| Crystal | Space group | System | Functional | Remark | Substitutional energy [eV] |
|---|---|---|---|---|---|
| hafnium tin selenide HfSn3Se8 | P-1 | S dopant on a Se site (site 1 of 4), substitution level 1/16 | MS0 | doubtful: it includes the strain energy of another functional's geometry | -0.37 |
| ε-indium(II) selenide | - | Sr dopant on an In site (site 2 of 2), substitution level 1/16 | r2SCAN+D3(BJ) | - | -0.50 |
| Ti2MnFePt2Al2 | P-4m2 | Ag dopant on a Fe site, substitution level 1/4 | PBEsol | doubtful | 0.88 |
| TiPtCu4 intermetallic | F-43m | Ta dopant on a Ti site, substitution level 1/4 | PBEsol | - | 0.52 |